* the gas-phase protolysis Ru(C2H5)Cp(CO)2 + CH3OH → Ru(C2H5)(CH3O)(CO)2 + CpH: ωB97M-V//ωB97X-D3(BJ) ratio of the Eckart tunneling-corrected to the uncorrected rate constant for the highest TS at 100 °C 1, ratio of the Eckart tunneling-corrected to the uncorrected rate constant for the highest TS at 200 °C 1, ratio of the Eckart tunneling-corrected to the uncorrected rate constant for the highest TS at 300 °C 1, ratio of the Eckart tunneling-corrected to the uncorrected rate constant for the highest TS at 400 °C 1
* gas-phase formation of SiCl₄ and AlHCl₂ from SiHCl₃ and AlCl₃ via ligand exchange: ωB97M-V//ωB97X-D3(BJ) ratio of the Eckart tunneling-corrected to the uncorrected rate constant for the highest TS at 100 °C 1, ratio of the Eckart tunneling-corrected to the uncorrected rate constant for the highest TS at 200 °C 1, ratio of the Eckart tunneling-corrected to the uncorrected rate constant for the highest TS at 300 °C 1, ratio of the Eckart tunneling-corrected to the uncorrected rate constant for the highest TS at 400 °C 1
* gas-phase reaction HfI4 + HOSiH2OSiH2OH → Hf(OSiH2OSiH2OH)I3 + HI, path: proton relay through the neighboring OH; second reactant: a molecular model of a pair of neighbouring silanols; surface modeled: silica: ωB97M-V//ωB97X-D3(BJ) ratio of the Eckart tunneling-corrected to the uncorrected rate constant for the highest TS at 100 °C 1, ratio of the Eckart tunneling-corrected to the uncorrected rate constant for the highest TS at 200 °C 1, ratio of the Eckart tunneling-corrected to the uncorrected rate constant for the highest TS at 300 °C 1, ratio of the Eckart tunneling-corrected to the uncorrected rate constant for the highest TS at 400 °C 1
* gas-phase formation of Sc(SiH$_3$)Br$_2$ and SiH$_3$Br from ScBr$_3$ and Si$_2$H$_6$ by silylation: ωB97M-V//ωB97X-D3(BJ) ratio of the Eckart tunneling-corrected to the uncorrected rate constant for the highest TS at 100 °C 1, ratio of the Eckart tunneling-corrected to the uncorrected rate constant for the highest TS at 200 °C 1, ratio of the Eckart tunneling-corrected to the uncorrected rate constant for the highest TS at 300 °C 1, ratio of the Eckart tunneling-corrected to the uncorrected rate constant for the highest TS at 400 °C 1
* gas-phase addition MoO2(acac)2 + H2 → Mo(acac)2(OH)2, acac: acetylacetonate: ωB97M-V//ωB97X-D3(BJ) Eckart transmission coefficient at 100 °C for the highest-energy transition state of the singlet path 120, Eckart transmission coefficient at 200 °C for the highest-energy transition state of the singlet path 7.7, Eckart transmission coefficient at 300 °C for the highest-energy transition state of the singlet path 3.3, Eckart transmission coefficient at 400 °C for the highest-energy transition state of the singlet path 2.3
* CuCl + CH$_3$CH$_2$I → Cu(C$_2$H$_5$)ClI (gas phase, oxidative addition): ωB97M-V//ωB97X-D3(BJ) Eckart tunneling coefficient at the highest-lying TS of the triplet channel at 100 °C 1.1, Eckart tunneling coefficient at the highest-lying TS of the triplet channel at 200 °C 1, Eckart tunneling coefficient at the highest-lying TS of the triplet channel at 300 °C 1, Eckart tunneling coefficient at the highest-lying TS of the triplet channel at 400 °C 1
* the gas-phase protolysis MoBr4 + HI → MoBr3I + HBr: ωB97M-V//ωB97X-D3(BJ) ratio of the Eckart tunneling-corrected to the uncorrected rate constant for the highest TS at 100 °C 1, ratio of the Eckart tunneling-corrected to the uncorrected rate constant for the highest TS at 200 °C 1, ratio of the Eckart tunneling-corrected to the uncorrected rate constant for the highest TS at 300 °C 1, ratio of the Eckart tunneling-corrected to the uncorrected rate constant for the highest TS at 400 °C 1
* gas-phase oxidative addition Ir(MeCp) + CH3OH → IrH(CH3O)(MeCp): ωB97M-V//ωB97X-D3(BJ) Eckart transmission coefficient at 100 °C for the highest-energy transition state of the singlet path 1, Eckart transmission coefficient at 200 °C for the highest-energy transition state of the singlet path 1, Eckart transmission coefficient at 300 °C for the highest-energy transition state of the singlet path 1, Eckart transmission coefficient at 400 °C for the highest-energy transition state of the singlet path 1
* gas-phase formation of Hf(SiH$_3$)F$_3$ and SiH$_3$F from HfF$_4$ and Si$_2$H$_6$ by silylation: ωB97M-V//ωB97X-D3(BJ) ratio of the Eckart tunneling-corrected to the uncorrected rate constant for the highest TS at 100 °C 1, ratio of the Eckart tunneling-corrected to the uncorrected rate constant for the highest TS at 200 °C 1, ratio of the Eckart tunneling-corrected to the uncorrected rate constant for the highest TS at 300 °C 1, ratio of the Eckart tunneling-corrected to the uncorrected rate constant for the highest TS at 400 °C 1
* CoCl + SiH$_3$Cl abstraction channel of the gas-phase CoCl$_2$ + SiH$_3$ reaction: ωB97M-V//ωB97X-D3(BJ) ratio of the Eckart tunneling-corrected to the uncorrected rate constant for the highest TS at 100 °C 1, ratio of the Eckart tunneling-corrected to the uncorrected rate constant for the highest TS at 200 °C 1, ratio of the Eckart tunneling-corrected to the uncorrected rate constant for the highest TS at 300 °C 1, ratio of the Eckart tunneling-corrected to the uncorrected rate constant for the highest TS at 400 °C 1
* gas-phase reaction Si(CH3)3(OCH3) + SiH3NHSiH3 → Si(CH3)3(N(SiH3)2) + CH3OH, second reactant: a molecular model of an imide bridge; surface modeled: silicon nitride: ωB97M-V//ωB97X-D3(BJ) ratio of the Eckart tunneling-corrected to the uncorrected rate constant for the highest TS at 100 °C 1.5, ratio of the Eckart tunneling-corrected to the uncorrected rate constant for the highest TS at 200 °C 1.3, ratio of the Eckart tunneling-corrected to the uncorrected rate constant for the highest TS at 300 °C 1.2, ratio of the Eckart tunneling-corrected to the uncorrected rate constant for the highest TS at 400 °C 1.1
* gas-phase addition pathway from MoO$_2$I$_2$ + SiH$_4$ to MoO(SiH$_3$)(OH)I$_2$: ωB97M-V//ωB97X-D3(BJ) ratio of the Eckart tunneling-corrected to the uncorrected rate constant for the highest TS at 100 °C 5.9, ratio of the Eckart tunneling-corrected to the uncorrected rate constant for the highest TS at 200 °C 2.6, ratio of the Eckart tunneling-corrected to the uncorrected rate constant for the highest TS at 300 °C 1.9, ratio of the Eckart tunneling-corrected to the uncorrected rate constant for the highest TS at 400 °C 1.5